LDA predicts that In2AlAsSb2 (Imm2) has a cell volume per atom of 29.2 A^3/atom.